Computed values

* MgO (space group Fm-3m), Li on Mg's site next to Na on Mg's site, charge -1, spin 1/2, about Cs symmetry, nucleus: Na with 6 O at 2.20 to 2.26 Å, part of the defect, 2.26 Å from the atom with the most spin: HSE (remark: HSE06, which gave the structure, may spread the hole too far) quadrupole coupling eQVzz/h of ²³Na 2.76 MHz, field-gradient asymmetry η 0.03, net spin on the atom (in its Voronoi cell) 0.001 electrons, net s spin on the atom (in its PAW sphere) -0.001 electrons